First-principles data

We ran DFT (r2SCAN) on tetragonal Se1 Si1 Y2 [I4₁/amd, No. 141] (remark: doubtful) and found that its ρ(300 K) is 37 uOhm cm.
We ran DFT-PBEsol on PdNiAuSn [I-4m2] (remark: doubtful) and found that its ρ(300 K) is 14 uOhm cm.
When fluorite-type CoSi2 [Fm-3m] (+2% biaxial strain in the (111) plane) is calculated with DFT-PBEsol, the ρ(300 K) is 10 uOhm cm. In the lab, unstrained CoSi2 (Fm-3m) shows a resistivity of 15 μΩ cm (single crystal, 298 K, high residual resistivity from defects).
When BaYPd2Ga2 [P-3m1] is calculated with DFT-PBEsol, the ρ(300 K) is 40 uOhm cm.
We ran DFT (r2SCAN) on PdTeSe [Pmn21] and found that its ρ(300 K) is 58 uOhm cm.
We ran DFT-PBEsol on TiMo7 [P4/mmm] and found that its ρ(300 K) is 7 uOhm cm.
When Zr2S [P-3m1] is calculated with DFT-PBEsol, the ρ(300 K) is 39 uOhm cm.
When TiNb2RuN4 [P-3m1] (on the lattice of TiMo2RuN4) is calculated with DFT (r2SCAN) (remark: doubtful), the ρ(300 K) is 115 uOhm cm.
When PtPdCu6 [P4/mmm] (on the lattice of PtNiCu6) is calculated with DFT-PBEsol, the ρ(300 K) is 3 uOhm cm.
We ran DFT (r2SCAN) on tetragonal Ir5 Pt1 [P4/mmm, No. 123] and found that its ρ(300 K) is 8 uOhm cm.
We ran DFT-PBEsol on Pt3Pd5 [R-3m] (on the lattice of Pt3Ag5) and found that its ρ(300 K) is 15 uOhm cm.
When MgNi2Ga [P4/mmm] is calculated with DFT (r2SCAN), the ρ(300 K) is 9 uOhm cm.
When cubic Ta1 V1 [Pm-3m, No. 221] (1 + 1 superlattice) is calculated with DFT (r2SCAN), the ρ(300 K) is 21 uOhm cm.
When trigonal Ga2 Ir2 Mg1 Y1 [P-3m1, No. 164] is calculated with DFT-PBEsol, the ρ(300 K) is 28 uOhm cm.
We ran DFT (r2SCAN) on cubic Cu7 Te1 [Fm-3m, No. 225] and found that its ρ(300 K) is 18 uOhm cm.
We ran DFT-PBEsol on monoclinic C1 O1 Sc4 [P2/m, No. 10] and found that its ρ(300 K) is 41 uOhm cm.
We ran DFT-PBEsol on tetragonal Ir1 Ni2 Ru1 Si8 [P4/mmm, No. 123] and found that its ρ(300 K) is 24 uOhm cm.
When orthorhombic Al4 Cu1 Pt1 Ru2 [C222, No. 21] is calculated with DFT (r2SCAN), the ρ(300 K) is 36 uOhm cm.
When trigonal As2 Ba1 Cu2 Sr1 [P-3m1, No. 164] (on the lattice of BaSrPt2As2) is calculated with DFT-PBEsol (remark: doubtful), the ρ(300 K) is 86 uOhm cm.
When hexagonal Al1 C2 Nb2 Zr1 [P6₃/mmc, No. 194] is calculated with DFT (r2SCAN), the ρ(300 K) is 19 uOhm cm.
We ran DFT-PBEsol on monoclinic Ca1 Ge2 Zn2 [C2/m, No. 12] and found that its ρ(300 K) is 59 uOhm cm.
We ran DFT-PBEsol on tetragonal C3 Nb2 Ti2 [I4/mmm, No. 139] and found that its ρ(300 K) is 28 uOhm cm.
We ran DFT (r2SCAN) on hexagonal Al1 Cu5 [P-62m, No. 189] and found that its ρ(300 K) is 4 uOhm cm.
We ran DFT (r2SCAN) on monoclinic Al4 Nb1 Ti3 [C2, No. 5] (remark: doubtful) and found that its ρ(300 K) is 133 uOhm cm.